First-principles data

compound & case & theory & remark & ΔE_removal at the most favorable site found, with any ligands drawn from the surface [eV] \\
\hline
initially clean Si(111)-(2×2) adatom–rest-atom surface after adsorption of 1.3 H atoms per nm² & removal of one surface atom as SiH2(g), lateral cell area of 1.53 nm² & r2SCAN+rVV10 & not checked against measurements; an upper bound & 5.22 \\
S adsorbed on clean Al(110), coverage 4.4 nm⁻² & removal of one surface atom as Al(g), lateral cell area of 0.90 nm² & RPBE//r2SCAN+rVV10 & not checked against measurements; a rebuilt layer, which a real surface needn't reach; an upper bound & 2.80 \\